Within SevenNet-0 (machine-learned potential), MnCr₂SnO₆ (R3) is found to have a shear modulus (VRH average) of 57.85 GPa, a Young's modulus (Voigt–Reuss–Hill average) of 155.7 GPa, a single-crystal elastic constant C11 of 265.9 GPa, a single-crystal elastic constant C12 of 153.2 GPa, a single-crystal elastic constant C13 of 123.2 GPa and a single-crystal elastic constant C33 of 204.4 GPa.

Within rVV10, C₅H₅Br₃GaN (P2₁/c) is found to have a shear modulus (VRH average) of 3.97 GPa, a Young's modulus (Voigt–Reuss–Hill average) of 10.59 GPa and a Poisson's ratio (Hill) of 0.336.

Within MACE-MPA-0 (machine-learned potential), HgCd₂S₂Se (I4mm) is found to have a shear modulus (VRH average) of 24.76 GPa, a Young's modulus (Voigt–Reuss–Hill average) of 65.83 GPa, a single-crystal elastic constant C11 of 98.42 GPa, a single-crystal elastic constant C12 of 47.67 GPa, a single-crystal elastic constant C13 of 48.17 GPa and a single-crystal elastic constant C33 of 93.03 GPa.

Fe₉Co₂Pd (P4/mmm) was studied in SevenNet-0 (machine-learned potential), where its shear modulus (VRH average) equals 34.42 GPa, its Young's modulus (Voigt–Reuss–Hill average) equals 98.56 GPa, its single-crystal elastic constant C11 equals 322.0 GPa, its single-crystal elastic constant C12 equals 157.9 GPa, its single-crystal elastic constant C13 equals 238.5 GPa and its single-crystal elastic constant C33 equals 255.1 GPa.

MoNi9As2 (P4/mmm) was studied in MACE-MPA-0 (machine-learned potential), where its shear modulus (VRH average) equals 59.18 GPa, its Young's modulus (Voigt–Reuss–Hill average) equals 159.8 GPa, its single-crystal elastic constant C11 equals 245.3 GPa, its single-crystal elastic constant C12 equals 149.0 GPa, its single-crystal elastic constant C13 equals 142.4 GPa and its single-crystal elastic constant C33 equals 245.9 GPa.

PbCd₄Se₅ (I4/mmm) was studied in PET-MAD-S 1.6 (machine-learned potential), where its shear modulus (VRH average) equals 29.42 GPa, its Young's modulus (Voigt–Reuss–Hill average) equals 75.52 GPa, its single-crystal elastic constant C11 equals 91.56 GPa, its single-crystal elastic constant C12 equals 44.49 GPa, its single-crystal elastic constant C13 equals 34.77 GPa and its single-crystal elastic constant C33 equals 113.0 GPa.

Within optB88-vdW, Pb2AlNbO6 (Fm-3m) is found to have a shear modulus (VRH average) of 90.68 GPa, a Young's modulus (Voigt–Reuss–Hill average) of 231.4 GPa, a single-crystal elastic constant C11 of 265.4 GPa, a single-crystal elastic constant C12 of 125.8 GPa and a single-crystal elastic constant C44 of 108.0 GPa.

KZnCl3 (Pm-3m) was studied in r2SCAN, where its shear modulus (VRH average) equals 20.92 GPa, its Young's modulus (Voigt–Reuss–Hill average) equals 53.88 GPa, its single-crystal elastic constant C11 equals 67.57 GPa, its single-crystal elastic constant C12 equals 29.61 GPa and its single-crystal elastic constant C44 equals 22.33 GPa.

BeHg₄Se₅ (I4̄) was studied in PET-OMat-S (machine-learned potential), where its shear modulus (VRH average) equals 18.27 GPa, its Young's modulus (Voigt–Reuss–Hill average) equals 48.46 GPa, its single-crystal elastic constant C11 equals 65.60 GPa, its single-crystal elastic constant C12 equals 33.13 GPa, its single-crystal elastic constant C13 equals 39.62 GPa and its single-crystal elastic constant C33 equals 62.22 GPa.

SrLiTeF (P4/nmm) was studied in PBEsol, where its shear modulus (VRH average) equals 25.77 GPa, its Young's modulus (Voigt–Reuss–Hill average) equals 64.34 GPa, its single-crystal elastic constant C11 equals 86.76 GPa, its single-crystal elastic constant C12 equals 18.29 GPa and its single-crystal elastic constant C13 equals 30.02 GPa.

Rh₃Co₄Ti (Pmm2) was studied in SevenNet-0 (machine-learned potential), where its shear modulus (VRH average) equals 33.61 GPa, its Young's modulus (Voigt–Reuss–Hill average) equals 94.77 GPa, its Poisson's ratio (Hill) equals 0.410, its longitudinal wave velocity of the polycrystalline aggregate equals 4.763 km/s, its polycrystalline shear wave velocity equals 1.861 km/s and its elastic-constant Debye temperature T_D equals 269.4 K.

Li2BeSiTe4 (Ama2) was studied in SevenNet-0 (machine-learned potential), where its shear modulus (VRH average) equals 8.39 GPa, its Young's modulus (Voigt–Reuss–Hill average) equals 22.84 GPa, its highest Γ-point phonon frequency of the simulation cell equals 434.9 cm-1, its energy difference ΔE with respect to the I4̄ ordered configuration equals 66.92 meV per atom, its Poisson's ratio (Hill) equals 0.362 and its longitudinal wave velocity of the polycrystalline aggregate equals 3.030 km/s.

Within Stillinger-Weber (force field), Zn2HgSe2Te (Cm) is found to have a shear modulus (VRH average) of 26.27 GPa, a Young's modulus (Voigt–Reuss–Hill average) of 69.25 GPa, a Poisson's ratio (Hill) of 0.318, a longitudinal wave velocity of the polycrystalline aggregate of 3.896 km/s, a polycrystalline shear wave velocity of 2.013 km/s and an elastic-constant Debye temperature T_D of 225.5 K.

ZrNb₃C₂P₂ (P3m1) was studied in MACE-MPA-0 (machine-learned potential), where its shear modulus (VRH average) equals 122.4 GPa, its Young's modulus (Voigt–Reuss–Hill average) equals 311.0 GPa, its single-crystal elastic constant C11 equals 358.8 GPa, its single-crystal elastic constant C12 equals 132.5 GPa, its single-crystal elastic constant C13 equals 170.4 GPa and its single-crystal elastic constant C33 equals 378.0 GPa.

Within SevenNet-0 (machine-learned potential), Pt₅AgSe (P4/mmm) is found to have a shear modulus (VRH average) of 31.94 GPa, a Young's modulus (Voigt–Reuss–Hill average) of 90.50 GPa, a single-crystal elastic constant C11 of 235.0 GPa, a single-crystal elastic constant C12 of 202.4 GPa, a single-crystal elastic constant C13 of 158.5 GPa and a single-crystal elastic constant C33 of 180.7 GPa.

Fr₂NiH₄ (I4/mmm) was studied in r2SCAN, where its shear modulus (VRH average) equals 5.09 GPa, its Young's modulus (Voigt–Reuss–Hill average) equals 13.53 GPa, its single-crystal elastic constant C11 equals 16.18 GPa, its single-crystal elastic constant C12 equals 10.67 GPa and its single-crystal elastic constant C13 equals 9.87 GPa.

GeSc₂S₄ (C2/m) was studied in PET-MAD-S 1.6 (machine-learned potential), where its shear modulus (VRH average) equals 34.75 GPa, its Young's modulus (Voigt–Reuss–Hill average) equals 86.53 GPa, its Poisson's ratio (Hill) equals 0.245, its longitudinal wave velocity of the polycrystalline aggregate equals 5.669 km/s, its polycrystalline shear wave velocity equals 3.295 km/s and its elastic-constant Debye temperature T_D equals 391.1 K.

Ca₂ZnIn₂ (C2/m) was studied in SevenNet-l3i5 (machine-learned potential), where its shear modulus (VRH average) equals 12.50 GPa, its Young's modulus (Voigt–Reuss–Hill average) equals 33.93 GPa, its Poisson's ratio (Hill) equals 0.358, its longitudinal wave velocity of the polycrystalline aggregate equals 3.512 km/s, its polycrystalline shear wave velocity equals 1.653 km/s and its elastic-constant Debye temperature T_D equals 184.1 K.

Within EAM (force field), Ni₃Ag₂PtCu₉ (Cm) is found to have a shear modulus (VRH average) of 33.20 GPa, a Young's modulus (Voigt–Reuss–Hill average) of 91.31 GPa, a Poisson's ratio (Hill) of 0.375, a longitudinal wave velocity of the polycrystalline aggregate of 4.055 km/s, a polycrystalline shear wave velocity of 1.813 km/s and an elastic-constant Debye temperature T_D of 261.0 K.

ordered In₀.₇₅Ga₀.₂₅P (I4̄2m) (fixed In₃GaAs₄ cell) was studied in PBEsol, where its shear modulus (VRH average) equals 33.29 GPa, its Young's modulus (Voigt–Reuss–Hill average) equals 78.34 GPa, its single-crystal elastic constant C11 equals 72.75 GPa, its single-crystal elastic constant C12 equals 24.06 GPa, its single-crystal elastic constant C13 equals 24.21 GPa and its single-crystal elastic constant C33 equals 72.72 GPa.

Within PET-OMat-S (machine-learned potential), Zr3Fe2Au (P4/mmm) is found to have a shear modulus (VRH average) of 37.43 GPa, a Young's modulus (Voigt–Reuss–Hill average) of 102.6 GPa, a single-crystal elastic constant C11 of 186.0 GPa, a single-crystal elastic constant C12 of 79.36 GPa, a single-crystal elastic constant C13 of 116.5 GPa and a single-crystal elastic constant C33 of 201.2 GPa.

AsO₂ (Pmna) was studied in r2SCAN+D3(BJ), where its shear modulus (VRH average) equals 30.11 GPa, its Young's modulus (Voigt–Reuss–Hill average) equals 79.51 GPa, its Poisson's ratio (Hill) equals 0.320 and its mean density of states in a window of roughly ±0.4 eV centred on E_F equals 0.022 states/eV per atom.

AgCa2GaTe4 (I-42m) was studied in MACE-MPA-0 (machine-learned potential), where its shear modulus (VRH average) equals 5.85 GPa, its Young's modulus (Voigt–Reuss–Hill average) equals 16.50 GPa, its single-crystal elastic constant C11 equals 38.80 GPa, its single-crystal elastic constant C12 equals 26.16 GPa, its single-crystal elastic constant C13 equals 27.48 GPa and its single-crystal elastic constant C33 equals 32.84 GPa.

Within vdW-DF2, rock salt KCl is found to have a shear modulus (VRH average) of 11.98 GPa, a Young's modulus (Voigt–Reuss–Hill average) of 30.62 GPa, a single-crystal elastic constant C11 of 53.73 GPa, a single-crystal elastic constant C12 of 7.53 GPa and a single-crystal elastic constant C44 of 7.47 GPa. In experiments on it, the shear modulus is 9.47 GPa (300 K), the Young's modulus is 24 GPa (298 K, forged single crystal), the C11 is 39.8 GPa (rock-salt, single crystal, 293 K), the C12 is 7.05 GPa (adiabatic) and the C44 is 6.5 GPa (single crystal).